Computed values

formula & symmetry & theory & result \\
\hline
Al2O6SrZr & P4/mmm, #123 & MACE-MPA-0 (machine-learned potential) & C44 134.1 GPa \\
2H-CuInO2 & P63/mmc & MACE-MPA-0 (machine-learned potential) & C44 16.29 GPa; νH 0.366; polycrystalline longitudinal sound velocity 5.002 km/s; transverse wave speed cT in a polycrystalline solid 2.299 km/s; elastic Debye temperature θD 317.0 K \\
Mg2Se3Sn & P-3m1, #164 & SevenNet-0 (machine-learned potential) & C44 29.97 GPa; νH 0.294; polycrystalline longitudinal sound velocity 4.363 km/s; transverse wave speed cT in a polycrystalline solid 2.355 km/s; elastic Debye temperature θD 273.5 K \\
S2SeSn3 & P-3m1, #164 & PET-OMat-S (machine-learned potential) & C44 41.11 GPa; νH 0.304; polycrystalline longitudinal sound velocity 3.989 km/s; transverse wave speed cT in a polycrystalline solid 2.116 km/s; elastic Debye temperature θD 238.0 K \\